Calculated properties

trigonal Zr$_{2}$HfSe$_{6}$ in P-3m1 was studied in r2SCAN meta-GGA, where its shear modulus equals 18 GPa and its Young's modulus equals 44 GPa.